Computed values

N3O13Ti10 (Cmcm, no. 63) by r²SCAN => G 84 GPa, Young's modulus E 220 GPa
As3GaGeMg (Cc, no. 9) by r2SCAN+rVV10 => compression modulus 64 GPa
LaSi2 (P42/mmc) by linear response in r2SCAN => λ 0.63
BrGaTe (Pmn21, no. 31) by HSE06+D3 => ΔE_f -0.6 eV/atom
Br2CdSb2 (R-3m, no. 166) by r2SCAN+D4 => computed energy band gap 1.1 eV
MgGeTeO6 (P312) by r²SCAN => compression modulus 216 GPa
Ga11MgNb3O24 (Cm, no. 8) by r²SCAN => electronic part of the relative permittivity (ε_el) 4.29, lowest optical phonon frequency 86 cm^-1, highest zone-centre vibrational frequency including the LO shift 842 cm^-1, largest principal value of Z*(Nb) 11.14 e, largest principal refractive index 2.25
SnSi2O6 (C2/c) by r²SCAN => compression modulus 109 GPa